DFT results

A film with its surfaces parallel to the (11-20) planes of ordered Ba0.8Ca0.2Te (≈10-Å-thick layer, film plane {110} in the underlying cubic frame, outermost Ba exchanged for Sr) was studied in DFT (LDA), where its ionization energy equals 4.33 eV.
Within HISS, the Vac_{Pd}⁰ defect (site 4 of 7) in Pd13In3 (Amm2, no. 38) (cell size N_atoms = 32) is found to have a density of states N(E) averaged over approximately EF ± 0.4 eV of 0.400 states/eV per atom.